First-principles data

Within r2SCAN+rVV10, a free-standing (101) slab of polar orthorhombic (Pca21) Hf₀.₅Zr₀.₅O₂ with 4 cation layers (P ∥ c, alt. Hf/Zr planes, F⁻ ads. on (+) face, O swapped for F on (−) face, 1 each per 37 Å²) (remark: the same calculation in HSE06 missed its lab check; the k-mesh can miss a band edge) is found to have an ionization energy from the bulk VBM at the positive polar surface of 7.21 eV and an ionisation energy from the bulk band edge (polarisation's negative face) of 8.14 eV.
a self-supporting (110)-cut sheet of orthorhombic HfO₂ (polar space group Pmn2_1, No. 31) made up of 5 layers of cations (Miller indices referred to a 3.4 × 5.1 × 3.8 Å cell, under -3% biaxial strain, clean surfaces) was studied in one-shot HSE06 on r2SCAN+rVV10 orbitals and geometries (remark: this method missed its lab check; the k-mesh can miss a band edge), where its ionization energy (IE) from the bulk VBM to the mean vacuum level of the two faces equals 8.25 eV.
Within one-shot HSE06 on r2SCAN+rVV10 orbitals and geometries, a free-standing (001) slab of tetragonal (P42/nmc) ZrO₂ with 6 cation layers (Miller indices referred to a 3.6 × 3.6 × 5.2 Å cell, clean surface) (remark: not checked against measurements; the k-mesh can miss a band edge) is found to have an ionization energy averaged over both surfaces of 8.37 eV, an electron affinity averaged over both surfaces of 3.24 eV and a calculated bandgap (counting any surface states) of 5.13 eV.
Within one-shot HSE06 on r2SCAN+rVV10 orbitals and geometries, a substrate-free alpha-Ga₂O₃ film (R3̄c corundum) with (0001) orientation and 6 layers of cations (Miller indices referred to a 5.0 × 5.0 × 13.4 Å cell, 1 HF adsorbed per 22 Å² surface cell on each side) (remark: not checked against measurements; sensitive to the arrangement of H; the k-mesh can miss a band edge) is found to have an ionization energy averaged over both surfaces of 10.48 eV, an electron affinity averaged over both surfaces of 5.63 eV and a calculated bandgap (counting any surface states) of 4.84 eV.
Within r2SCAN+rVV10, a substrate-free alpha-Al₂O₃ film (R3̄c corundum) with (0001) orientation and 8 layers of cations (Miller indices referred to a 4.8 × 4.8 × 13.0 Å cell, 3 H₂O adsorbed per 20 Å² surface cell on each side) (remark: not checked against measurements; sensitive to the arrangement of H; the k-mesh can miss a band edge) is found to have an ionization energy averaged over both surfaces of 5.49 eV.
Within r2SCAN+rVV10, an unsupported (001) thin film of I41/amd anatase TiO₂ with a thickness of 6 metal-atom layers (2×2 supercell, 1 NH₃ adsorbed on each surface per 57 Å² cell) (remark: the same calculation in HSE06 missed its lab check; sensitive to the arrangement of H; the k-mesh can miss a band edge) is found to have an ionization energy (IE) from the bulk VBM to the mean vacuum level of the two faces of 8.10 eV.
Within r2SCAN+rVV10, free-standing SnO₂ in the rutile structure (P42/mnm, (101) slab, thickness = 6 cation layers) (HF coverage of 3 per 27 Å² on each side) (remark: not checked against measurements; some molecules are loosely bound and turn easily; sensitive to the arrangement of H; the k-mesh can miss a band edge) is found to have an ionization energy averaged over both surfaces of 8.91 eV, an electron affinity averaged over both surfaces of 6.70 eV and a calculated bandgap (counting any surface states) of 2.22 eV.